{"compound": "monoclinic TiV2NbO8", "space_group": "C2/m", "method": "PBE", "lattice constant a [Å]": 9.342, "lattice constant b [Å]": 5.918, "lattice constant c [Å]": 4.673, "density [g/cm³]": 4.765, "mean distance to the nearest neighbour [Å]": 1.962, "β of the conventional cell [°]": 90.35}
{"compound": "trigonal YScGaN3", "space_group": "P3m1", "system": "uniaxially strained by +1% along [11-20]", "method": "PBEsol", "lattice constant a [Å]": 3.228, "lattice constant c [Å]": 7.683, "density [g/cm³]": 5.839, "mean distance to the nearest neighbour [Å]": 2.211, "shortest distance from Ga to its first shell of neighbours [Å]": 2.145, "longest distance from Ga to its first shell of neighbours [Å]": 2.251}